Formula & System & Theory & CBM depth below vacuum [eV] \\
\hline
Al2Se3 & (110) film, about 7 Å thick, with S for the outermost Se & DFT-PBEsol & 4.00 \\